Within DFT-r2SCAN, Mn5FeCo4 (P4/mmm) is found to have an electrons per atom (filled shells, Mn 3d) of 5.7, a band centre from the Fermi level (filled shells, Mn 3d) of -2.32 eV, an electrons per atom (filled shells, Fe 3d) of 6.6, a band centre from the Fermi level (filled shells, Fe 3d) of -3.35 eV, an electrons per atom (filled shells, Co 3d) of 7.9 and a band centre from the Fermi level (filled shells, Co 3d) of -1.85 eV.